Formula; Case; Functional; Elevation gain of the departing fragment at 127.3 fs [angstrom]; Elevation gain of the departing fragment at 182.8 fs [angstrom]; Elevation gain of the departing fragment at 238.3 fs [angstrom]; Elevation gain of the departing fragment at 284.8 fs [angstrom]
hydroxylated m-HfO2 (-111) with 2.3/nm² terminal OH and 2.3/nm² bridging OH, subsequently modified by replacing OH with Br (3.1/nm²); recoil ejection of HfBr from the surface, Hf at z_top − 2.05 Å (z_top = highest atom), HfBr kicked as one unit along the outward normal with its shared ligands, bonded to the surface via 5 Hf-O, 1 Hf-Br and 1 Br-Hf, A = 1.31 nm², T = 0 K, 23.82 eV recoil, single trajectory, fragment = kicked atoms + ligands that went with them − any that came off; r2SCAN molecular dynamics; 3.50; 4.01; 4.51; 5.01